First-principles data

With r2SCAN+rVV10 with HSE06 band edges, we obtain for a Li_Zn center in chalcopyrite Sb₂SiZn a (0/−) CTL above the VBM of 0.01 eV and a (0/−) CTL below the CBM of 1.16 eV.

With hybrid DFT (HSE06), we obtain for interstitial O in Pr5Si2O8(SeO3)3F (space group P-1) (remark: further charges may be stable; 4f levels left out) a (0/2−) CTL above the VBM of 3.14 eV and a (0/2−) CTL below the CBM of 2.44 eV.

With hybrid DFT (HSE06), we obtain for the Vac_Si–P_Si complex in hafnium silicate (space group I4₁/amd) (remark: P_Si–v_Si(+1) can rearrange into a lower defect; P_Si–v_Si can rearrange into a lower defect) a (+/0) CTL above the VBM of 2.05 eV and a (+/0) CTL below the CBM of 5.19 eV.

With r2SCAN with HSE06 band edges, we obtain for a N_O center in rhombohedral barium titanate a (3+/2+) CTL above the VBM of 1.48 eV, a (3+/2+) CTL below the CBM of 2.48 eV, a (0/−) CTL above the VBM of 1.65 eV and a (0/−) CTL below the CBM of 2.31 eV.